We ran a mean-field microkinetic model on rev-vdW-DF2 (worse than guessing on published processes) on thermal ALD of PtSi on Si-terminated PtSi(011) (axes b < a < c) from Pt(CH3)2(cod), then SiH4, then H2 (doses: 10 Pa for 2 s then 100 Pa for 10 s then 100 Pa for 10 s, with 5 s purges, cod: 1,5-cyclooctadiene) (remark: this model missed its lab check; growth from the precursor alone may be false; the model has no sink for the precursor's carbon, so any that stays limits growth; saturation is unsure, as dense layers rebuild the surface; no growth of PtSi, with solid SiC favoured; that may be false, as this functional puts deposition too far uphill) and found that its net Pt growth per cycle (300 °C) is 0.00 atoms/nm², its net Si growth per cycle (300 °C) is 0.00 atoms/nm², its net Pt growth per cycle (400 °C) is 0.00 atoms/nm² and its net Si growth per cycle (400 °C) is 0.00 atoms/nm².